Formula	System	Method	Remark	Core-level Zr 3d5/2 binding energy (from the vacuum level of the adsorbate-free surface, calibrated to one measured line) [eV]
clean m-ZrO$_2$(-111)	surface Zr atom (bonded to 6 O, and to N of the adsorbate; 1.4 Å below the adsorbate-free surface's top heavy atom) beside intact adsorbed NF3, surface coverage 0.75 nm⁻²	HSE06 ΔSCF on r2SCAN+rVV10 geometries	its lab check passed, but had no case like this; its calibration, in a metal, may not carry over; at best metastable, as a reacted form is lower; less sure for a transition metal in a compound	186.83